SCAN gives a (110) slab of SrCaOsH₆ [F-43m] (film thickness 10.4 Å) (remark: doubtful: it includes the strain energy of another functional's geometry) a surface energy of 0.8 J/m2.
DFT (PBE) predicts that a (111) slab of bcc K (film thickness 7.6 Å) has a surface energy of 0.1 J/m2. In experiments on K (bcc, Im-3m), the mean surface energy is 0.149 J/m².
revTPSS gives a (100) slab of Ga₄AlSb₅ [Imm2] (film thickness 8.7 Å) (remark: doubtful: it includes the strain energy of another functional's geometry) a surface energy of 0.5 J/m2.
DFT (PBE) gives a (100) slab of InAlN₂ [Pna2₁] (film thickness 8.6 Å) (remark: doubtful: it includes the strain energy of another functional's geometry) a surface energy of 1.6 J/m2.